Relaxed structures from a DFT study of these cases:
- the reaction Mn(SCH3)* + Cl* + CH3SH(g) → Mn(SCH3)2* + HCl(g) at a top Mn atom (originally bonded to 5 Cl) on MnCl2(10-14)
- the reaction Mn(SCH3)2* → Mn vacancy + Mn(SCH3)2(g) at a top Mn atom (originally bonded to 5 Cl) on MnCl2(10-14)
- the reaction Mn* + 2 Cl* → Mn vacancy + MnCl2(g) at a top Mn atom (originally bonded to 5 Cl) on MnCl2(10-14)
- the reaction Mn* + 2 Cl* + 2 CH3SH(g) → Mn vacancy + Mn(SCH3)2(g) + 2 HCl(g) at a top Mn atom (originally bonded to 5 Cl) on MnCl2(10-14)
- the etch reaction MnCl2(s) + 2 CH3SH(g) → Mn(SCH3)2(g) + 2 HCl(g) of bulk MnCl2 (R-3m)
- a top Mn atom (originally bonded to 5 Cl) carrying 1 SCH3 (the surface has 1 Cl fewer) on MnCl2(10-14)
- a top Mn atom (originally bonded to 5 Cl) carrying 2 SCH3 (the surface has 2 Cl fewer) on MnCl2(10-14)

They can include metastable forms and reference structures, such as a clean host or a free molecule. Learned potentials proposed many of the starting structures, and made any amorphous part.

A slab (2 C, 46 Cl, 6 H, 24 Mn and 2 S atoms, net moment 120 μB), relaxed in r2SCAN+rVV10 with the first 18 atoms held:
80
Lattice="13.1473 0 0 5.2802 12.0403 0 0 0 27.5" pbc="T T F"
Cl 13.055 0.14 6
Cl 2.979 2.147 6
Cl 6.051 4.154 6
Cl 9.121 6.161 6
Cl 12.193 8.168 6
Cl 15.264 10.174 6
Cl 8.175 0.903 6.336
Cl 11.246 2.909 6.336
Cl 14.317 4.916 6.336
Cl 4.241 6.923 6.336
Cl 7.312 8.93 6.336
Cl 10.383 10.937 6.336
Mn 10.707 0.38 6.488
Mn 13.779 2.386 6.488
Mn 3.703 4.393 6.488
Mn 6.774 6.4 6.488
Mn 9.845 8.407 6.488
Mn 12.916 10.414 6.488
Mn 8.018 1.133 8.83
Mn 11.082 3.139 8.815
Mn 14.168 5.157 8.815
Mn 4.098 7.159 8.831
Mn 7.164 9.18 8.847
Mn 10.216 11.17 8.847
Cl 10.514 0.648 8.916
Cl 5.549 1.572 8.892
Cl 13.592 2.669 8.918
Cl 8.604 3.592 8.889
Cl 3.534 4.68 8.916
Cl 11.679 5.596 8.889
Cl 6.608 6.689 8.93
Cl 14.757 7.608 8.888
Cl 9.664 8.683 8.933
Cl 4.682 9.597 8.891
Cl 12.72 10.684 8.931
Cl 7.747 11.619 8.911
Cl 12.982 0.117 11.339
Cl 3.032 2.205 11.338
Cl 11.024 3.191 11.348
Cl 14.148 5.232 11.349
Cl 7.974 1.215 11.39
Mn 8.57 3.662 11.447
Cl 6.095 4.166 11.432
Mn 11.663 5.624 11.429
Cl 4.038 7.233 11.391
Mn 14.704 7.669 11.446
Cl 7.109 9.287 11.422
Cl 15.237 10.14 11.43
Cl 10.139 11.268 11.422
Mn 5.499 1.659 11.459
Cl 9.166 6.153 11.535
Cl 12.185 8.124 11.534
Mn 4.623 9.68 11.457
Mn 7.639 11.781 11.507
Mn 12.831 0.415 13.794
Mn 2.818 2.469 13.794
Cl 5.423 1.852 13.944
S 13.535 2.758 13.933
Mn 5.97 4.345 13.887
Cl 11.669 5.621 13.908
Cl 4.48 9.825 13.942
Mn 15.124 10.327 13.887
S 2.161 0.054 14.023
Cl 8.504 3.729 13.994
Mn 9.134 6.162 14.01
Cl 14.673 7.759 13.992
Mn 12.192 8.155 14.011
H 7.899 9.757 14.327
H 9.394 10.73 14.319
Cl 6.78 6.557 14.425
Cl 12.773 10.471 14.427
Cl 10.523 0.517 14.494
Cl 3.654 4.624 14.489
C 8.369 10.673 14.677
Cl 10.055 8.09 15.142
C 13.331 3.065 15.724
H 8.353 10.706 15.763
H 12.268 3.052 15.959
H 13.738 4.049 15.953
H 13.845 2.311 16.322

A slab (2 C, 46 Cl, 6 H, 24 Mn and 2 S atoms, net moment 120 μB), relaxed in r2SCAN+rVV10 with the first 18 atoms held:
80
Lattice="13.1473 0 0 5.2802 12.0403 0 0 0 27.5" pbc="T T F"
Cl 13.055 0.14 6
Cl 2.979 2.147 6
Cl 6.051 4.154 6
Cl 9.121 6.161 6
Cl 12.193 8.168 6
Cl 15.264 10.174 6
Cl 8.175 0.903 6.336
Cl 11.246 2.909 6.336
Cl 14.317 4.916 6.336
Cl 4.241 6.923 6.336
Cl 7.312 8.93 6.336
Cl 10.383 10.937 6.336
Mn 10.707 0.38 6.488
Mn 13.779 2.386 6.488
Mn 3.703 4.393 6.488
Mn 6.774 6.4 6.488
Mn 9.845 8.407 6.488
Mn 12.916 10.414 6.488
Mn 8.019 1.142 8.83
Mn 11.098 3.14 8.832
Mn 14.169 5.142 8.837
Mn 4.086 7.157 8.838
Mn 7.152 9.163 8.831
Mn 10.231 11.175 8.829
Cl 10.534 0.663 8.93
Cl 5.538 1.582 8.894
Cl 13.6 2.66 8.933
Cl 8.622 3.582 8.89
Cl 3.515 4.663 8.931
Cl 11.688 5.594 8.855
Cl 6.583 6.669 8.919
Cl 14.756 7.586 8.891
Cl 9.661 8.686 8.918
Cl 4.679 9.601 8.912
Cl 12.743 10.699 8.918
Cl 7.752 11.607 8.915
Cl 9.086 6.165 11.334
Cl 12.188 8.205 11.341
Cl 7.965 1.23 11.39
Cl 11.044 3.281 11.399
Cl 6.052 4.136 11.38
Cl 14.065 5.251 11.411
Mn 11.59 5.741 11.393
Cl 4.015 7.229 11.403
Cl 7.104 9.201 11.378
Cl 15.281 10.162 11.368
Cl 10.221 11.247 11.374
Cl 13.09 0.114 11.509
Mn 5.482 1.652 11.462
Cl 2.986 2.111 11.51
Mn 8.56 3.663 11.457
Mn 14.696 7.688 11.456
Mn 4.642 9.676 11.492
Mn 7.719 11.655 11.482
Mn 5.855 4.407 13.811
Mn 8.882 6.49 13.761
Mn 11.971 8.503 13.774
Mn 15.074 10.465 13.797
Cl 11.412 5.996 13.904
Cl 14.501 7.926 13.945
Cl 7.752 11.649 13.92
Mn 12.959 0.226 14.005
Cl 5.458 1.858 13.997
Mn 2.94 2.194 14
Cl 8.425 3.937 13.955
Cl 4.485 9.794 13.998
S 10.552 0.705 14.118
Cl 3.51 4.564 14.296
Cl 6.549 6.659 14.311
Cl 9.625 8.712 14.292
Cl 12.721 10.7 14.375
H 12.201 3.35 14.467
H 13.667 4.318 14.722
C 13.05 3.519 15.127
S 0.889 1.994 15.253
C 10.113 1.157 15.833
H 9.029 1.119 15.927
H 10.451 2.176 16.014
H 12.697 3.803 16.116
H 10.572 0.487 16.557

A slab (2 C, 46 Cl, 6 H, 24 Mn and 2 S atoms, net moment 120 μB), relaxed in r2SCAN+rVV10 with the first 18 atoms held:
80
Lattice="13.1473 0 0 5.2802 12.0403 0 0 0 27.5" pbc="T T F"
Cl 13.055 0.14 6
Cl 2.979 2.147 6
Cl 6.051 4.154 6
Cl 9.121 6.161 6
Cl 12.193 8.168 6
Cl 15.264 10.174 6
Cl 8.175 0.903 6.336
Cl 11.246 2.909 6.336
Cl 14.317 4.916 6.336
Cl 4.241 6.923 6.336
Cl 7.312 8.93 6.336
Cl 10.383 10.937 6.336
Mn 10.707 0.38 6.488
Mn 13.779 2.386 6.488
Mn 3.703 4.393 6.488
Mn 6.774 6.4 6.488
Mn 9.845 8.407 6.488
Mn 12.916 10.414 6.488
Mn 8.015 1.127 8.822
Mn 11.096 3.14 8.815
Mn 14.175 5.152 8.822
Mn 4.096 7.163 8.839
Mn 7.152 9.174 8.846
Mn 10.222 11.166 8.839
Cl 10.516 0.649 8.915
Cl 5.547 1.58 8.892
Cl 13.609 2.67 8.914
Cl 8.612 3.592 8.915
Cl 3.546 4.681 8.921
Cl 11.678 5.597 8.914
Cl 6.606 6.683 8.937
Cl 14.751 7.595 8.89
Cl 9.652 8.675 8.937
Cl 4.673 9.608 8.887
Cl 12.716 10.672 8.921
Cl 7.751 11.619 8.888
Cl 13.023 0.186 11.345
Cl 11.071 3.179 11.342
Cl 7.967 1.17 11.358
Cl 3.065 2.233 11.381
Cl 14.155 5.216 11.358
Cl 4.042 7.266 11.396
Cl 7.072 9.3 11.417
Cl 15.154 10.131 11.382
Cl 10.149 11.258 11.396
Mn 7.654 11.787 11.45
Mn 5.509 1.654 11.454
Mn 8.605 3.611 11.459
Mn 11.662 5.612 11.456
Mn 14.701 7.661 11.452
Mn 4.56 9.763 11.451
Cl 6.133 4.152 11.576
Cl 12.163 8.092 11.575
Cl 9.155 6.109 11.714
Mn 12.892 0.391 13.839
Mn 2.885 2.417 13.849
S 2.255 0.019 13.95
Mn 15.057 10.367 13.851
Cl 5.476 1.697 13.984
Cl 8.649 3.476 13.955
Cl 11.77 5.517 13.954
Cl 14.675 7.706 13.982
S 17.507 9.982 13.951
Cl 10.494 0.63 14.125
Cl 13.635 2.684 14.125
Mn 6.12 4.101 14.052
Mn 12.215 8.082 14.052
H 8.264 9.784 14.125
Mn 9.294 5.898 14.194
H 6.166 8.426 14.169
Cl 3.768 4.545 14.497
H 4.594 7.649 14.456
Cl 12.753 10.413 14.499
H 9.576 10.923 14.493
C 8.521 10.703 14.644
C 5.199 8.533 14.651
Cl 7.062 6.02 15.161
Cl 10.077 7.991 15.16
H 5.328 8.67 15.722
H 8.307 10.604 15.705

A slab (2 C, 46 Cl, 6 H, 24 Mn and 2 S atoms, net moment 120 μB), relaxed in r2SCAN+rVV10 with the first 18 atoms held:
80
Lattice="13.1473 0 0 5.2802 12.0403 0 0 0 27.5" pbc="T T F"
Cl 13.055 0.14 6
Cl 2.979 2.147 6
Cl 6.051 4.154 6
Cl 9.121 6.161 6
Cl 12.193 8.168 6
Cl 15.264 10.174 6
Cl 8.175 0.903 6.336
Cl 11.246 2.909 6.336
Cl 14.317 4.916 6.336
Cl 4.241 6.923 6.336
Cl 7.312 8.93 6.336
Cl 10.383 10.937 6.336
Mn 10.707 0.38 6.488
Mn 13.779 2.386 6.488
Mn 3.703 4.393 6.488
Mn 6.774 6.4 6.488
Mn 9.845 8.407 6.488
Mn 12.916 10.414 6.488
Mn 8.022 1.124 8.834
Mn 11.096 3.129 8.827
Cl 8.609 3.572 8.838
Mn 14.166 5.148 8.826
Mn 4.088 7.168 8.827
Mn 7.16 9.178 8.839
Mn 10.227 11.174 8.843
Cl 10.527 0.646 8.933
Cl 5.548 1.568 8.901
Cl 13.594 2.655 8.927
Cl 3.515 4.673 8.917
Cl 11.69 5.578 8.876
Cl 6.592 6.687 8.918
Cl 14.758 7.603 8.888
Cl 9.672 8.694 8.922
Cl 4.685 9.612 8.932
Cl 12.739 10.69 8.931
Cl 7.761 11.605 8.961
Cl 2.976 2.134 11.35
Cl 6.024 4.178 11.325
Cl 9.13 6.178 11.299
Cl 7.964 1.259 11.404
Cl 10.994 3.232 11.383
Mn 8.519 3.713 11.368
Cl 14.104 5.232 11.385
Mn 11.633 5.661 11.435
Cl 4.024 7.206 11.375
Mn 14.719 7.682 11.447
Cl 12.216 8.149 11.356
Cl 7.142 9.22 11.406
Cl 10.213 11.267 11.436
Cl 13.082 0.106 11.531
Mn 5.469 1.683 11.474
Mn 4.649 9.67 11.506
Cl 15.279 10.157 11.516
Mn 7.74 11.642 11.579
Mn 2.623 2.554 13.746
Mn 8.907 6.448 13.722
Mn 5.82 4.458 13.761
Mn 12.048 8.396 13.786
Cl 5.383 1.976 13.947
Cl 8.379 3.969 13.874
Cl 11.439 5.894 13.933
Cl 4.599 9.629 13.939
Mn 12.903 0.383 14.005
Cl 14.534 7.771 13.98
Mn 15.204 10.213 14.006
S 2.223 0.114 14.071
Cl 13.373 2.789 14.082
Cl 9.678 8.673 14.185
Cl 3.472 4.707 14.304
Cl 6.581 6.678 14.313
Cl 12.793 10.61 14.34
H 8.985 1.323 14.713
H 10.406 2.323 15.084
H 9.438 11.392 15.263
S 16.193 12.016 15.266
C 9.84 1.442 15.374
C 8.374 11.409 15.484
H 8.005 10.399 15.629
H 9.495 1.549 16.401
H 8.176 12.019 16.362

A slab (2 C, 46 Cl, 6 H, 24 Mn and 2 S atoms, net moment 120 μB), relaxed in r2SCAN+rVV10 with the first 18 atoms held:
80
Lattice="13.1473 0 0 5.2802 12.0403 0 0 0 27.5" pbc="T T F"
Cl 13.055 0.14 6
Cl 2.979 2.147 6
Cl 6.051 4.154 6
Cl 9.121 6.161 6
Cl 12.193 8.168 6
Cl 15.264 10.174 6
Cl 8.175 0.903 6.336
Cl 11.246 2.909 6.336
Cl 14.317 4.916 6.336
Cl 4.241 6.923 6.336
Cl 7.312 8.93 6.336
Cl 10.383 10.937 6.336
Mn 10.707 0.38 6.488
Mn 13.779 2.386 6.488
Mn 3.703 4.393 6.488
Mn 6.774 6.4 6.488
Mn 9.845 8.407 6.488
Mn 12.916 10.414 6.488
Mn 8.022 1.124 8.834
Mn 11.096 3.13 8.827
Cl 8.608 3.572 8.837
Mn 14.166 5.148 8.826
Mn 4.088 7.169 8.827
Mn 7.161 9.178 8.839
Mn 10.227 11.174 8.843
Cl 10.527 0.645 8.932
Cl 5.548 1.568 8.9
Cl 13.593 2.655 8.927
Cl 3.515 4.673 8.917
Cl 11.69 5.578 8.876
Cl 6.592 6.688 8.918
Cl 14.758 7.603 8.888
Cl 9.672 8.694 8.923
Cl 4.684 9.613 8.932
Cl 12.739 10.69 8.931
Cl 7.761 11.605 8.961
Cl 2.977 2.135 11.346
Cl 6.024 4.178 11.325
Cl 9.129 6.178 11.3
Cl 7.965 1.259 11.403
Cl 10.994 3.232 11.382
Mn 8.519 3.713 11.367
Cl 14.103 5.232 11.386
Mn 11.632 5.661 11.435
Cl 4.024 7.208 11.375
Mn 14.718 7.682 11.447
Cl 12.215 8.149 11.356
Cl 7.141 9.221 11.406
Cl 10.213 11.268 11.436
Cl 13.083 0.105 11.535
Mn 5.47 1.683 11.475
Mn 4.649 9.67 11.505
Cl 15.279 10.158 11.517
Mn 7.741 11.643 11.579
Mn 2.614 2.555 13.739
Mn 8.906 6.444 13.723
Mn 5.818 4.455 13.76
Mn 12.045 8.394 13.786
Cl 5.385 1.976 13.945
Cl 8.381 3.967 13.873
Cl 11.44 5.894 13.932
Cl 4.599 9.631 13.938
Mn 12.904 0.371 14.012
Cl 14.534 7.772 13.98
Mn 15.2 10.215 14.006
S 2.227 0.115 14.07
Cl 13.366 2.782 14.084
Cl 9.675 8.67 14.187
Cl 3.469 4.705 14.3
Cl 6.578 6.675 14.313
Cl 12.789 10.61 14.339
H 8.969 1.314 14.756
H 10.404 2.317 15.058
H 9.462 11.398 15.235
S 16.191 12.013 15.271
C 9.845 1.444 15.386
C 8.402 11.424 15.476
H 8.031 10.416 15.641
H 2.944 0.005 16.35
H 9.536 1.573 16.421

A molecule (2 C, 6 H, 1 Mn and 2 S atoms, net moment 5 μB), relaxed in r2SCAN+rVV10:
11
pbc="F F F"
Mn 0.883 0.38 -0.029
S 1.099 -0.354 -2.134
C 0.643 -2.128 -2.064
H -0.352 -2.269 -1.647
H 0.646 -2.499 -3.087
H 1.369 -2.695 -1.485
S 0.617 1.09 2.079
C -0.986 1.981 2.076
H -1.788 1.361 1.683
H -1.214 2.232 3.109
H -0.917 2.902 1.5
